LaIr<sub>2</sub>Al<sub>2</sub> in P4/nmm
functional: PBE
theoretical band gap: 0.0 eV

Si: silicon with 1 C, 1 P and 1 H added, and 1 Si removed, in charge state +2, structure 6e0808
functional: PBEsol
energy from the start: 0.00 eV